Calculated properties

Compound & System & Theory & Remark & Result \\
\hline
wurtzite CdS (P63mc) with Br on 1.39% of the S sites (2.8×10²⁰ cm⁻³) & periodic array of neutral dopants, at the undoped r2SCAN+rVV10 lattice, no spin-orbit coupling & DFT-r2SCAN & the same calculation in HSE06 missed its lab check & ε$_{F}$ − ε$_{v}$ 2.324 eV; doping-induced increase in optical bandgap 0.755 eV; optical effective mass of electrons m*$_{opt}$ 0.306 mₑ; ħω_p 1.12 eV \\
rutile GeO$_{2}$ (P42/mnm) doped with Sb on 4.17% of the Ge sites (1.5×10²¹ cm⁻³) & neutral dopants on a regular lattice, r2SCAN cell of the dopant-free crystal, SOC off & LAK on r2SCAN geometries & the same calculation in HSE06 missed its lab check; the Fermi level is uncertain & ε$_{F}$ − ε$_{v}$ 4.069 eV; doping-induced increase in optical bandgap 1.438 eV \\
R3m-structured InGaZnO$_{4}$ with 7.7×10²⁰ I atoms per cubic centimeter in place of 1.56% of its O atoms & Ga–Zn layer-segregated crystal, periodically repeated neutral dopant, site next to 1 Ga and 3 Zn, fixed undoped r2SCAN cell, no spin–orbit coupling & DFT-r2SCAN & the same calculation in HSE06 missed its lab check & ε$_{F}$ − ε$_{v}$ 2.766 eV; doping-induced increase in optical bandgap 1.025 eV; optical effective mass of electrons m*$_{opt}$ 0.380 mₑ; ħω_p 1.67 eV \\
InGaZnO$_{4}$:V (R3m, 11.1% substitution on the Zn site, [V] = 1.4×10²¹ cm⁻³) & Ga and Zn ordered into separate layers, periodic impurities in the neutral charge state, lattice vectors from r2SCAN before doping, SOC off & LAK on r2SCAN geometries & the same calculation in HSE06 missed its lab check & ε$_{F}$ − ε$_{v}$ 3.451 eV; doping-induced increase in optical bandgap 1.479 eV; optical effective mass of electrons m*$_{opt}$ 0.476 mₑ; ħω_p 1.99 eV \\
F-doped cubic SrTiO$_{3}$ (Pm-3m) with 2.08% of the O sites substituted (1.0×10²¹ cm⁻³) & neutral dopants on a regular lattice, r2SCAN cell of the dopant-free crystal, SOC off & TASK on r2SCAN geometries & the same calculation in HSE06 missed its lab check; forms that distort the whole host were lower & ε$_{F}$ − ε$_{v}$ 2.994 eV; optical effective mass of electrons m*$_{opt}$ 0.781 mₑ; ħω_p 1.36 eV \\
In$_{2}$O$_{3}$:I (Ia-3, 4.17% of O sites, [I] = 1.9×10²¹ cm⁻³) & neutral dopants on a regular lattice, r2SCAN cell of the dopant-free crystal, SOC off & HSE06 on r2SCAN geometries & this method missed its lab check & ε$_{F}$ − ε$_{v}$ 4.291 eV; doping-induced increase in optical bandgap 1.730 eV; optical effective mass of electrons m*$_{opt}$ 0.438 mₑ; ħω_p 2.45 eV \\
GaP (space group F-43m) doped with 3.9×10²⁰ cm⁻³ Te occupying 1.56% of the P sublattice & neutral dopants on a regular lattice, r2SCAN cell of the dopant-free crystal, SOC off & DFT-r2SCAN & the same calculation in HSE06 missed its lab check; the sampled k-points may miss some valleys & ε$_{F}$ − ε$_{v}$ 1.967 eV; optical effective mass of electrons m*$_{opt}$ 0.395 mₑ; ħω_p 1.16 eV \\
MgZnO$_{2}$ (Pmc21) with Ga replacing 6.25% of the Zn atoms, i.e. 1.3×10²¹ Ga atoms per cm³ & ordered alloy, periodically repeated neutral dopants, lattice constants fixed at the undoped r2SCAN values, no SOC & DFT-r2SCAN & the same calculation in HSE06 missed its lab check & ε$_{F}$ − ε$_{v}$ 3.673 eV; doping-induced increase in optical bandgap 1.028 eV; optical effective mass of electrons m*$_{opt}$ 0.505 mₑ; ħω_p 1.90 eV \\